{"formula": "near-interface O vacancy at Al2O3 on cation-terminated In0.5Ga0.5As(001)", "case": "0.8 Å into the amorphous Al2O3 from interface 2, the lower cation-terminated (001) face of In0.5Ga0.5As against Al2O3, at a site bonded to 1 Al + 1 Ga + 1 In", "xc": "TASK", "remark": "one site in one model; shallow levels aren't counted; includes a wider rearrangement of the stack", "stable charge state at the VBM of In0.5Ga0.5As [e]": 0.00, "favored charge state under n-type-limit conditions, EF = EC of In0.5Ga0.5As [e]": -1}